## the reaction MoCp(CO)2(NO)* → MoCp(CO)(NO)* + CO* on Mo(110) precovered with 1.7 (Cp) per nm², 1.75 nm² cell
optB88-vdW//rev-vdW-DF2 results
remark: the same calculation in rev-vdW-DF2 missed its lab check on clean surfaces' barriers; the clean surface's value is doubtful
energy of the transition state less that on the clean surface, both relative to the gas: -0.26 eV

## reaction Ru(acac)2(CO)2* → Ru(acac)2(CO)* + CO* on Ru(0001) precovered with 12.6 Si per nm², 1.59 nm² cell, acac: acetylacetonate
RPBE//rev-vdW-DF2 results
remark: the layer has a lower arrangement that the search missed; the search may have missed a lower arrangement of the layer; DFT didn't follow the whole path; it binds differently on the clean surface
energy of the transition state less that on the clean surface, both relative to the gas: 1.64 eV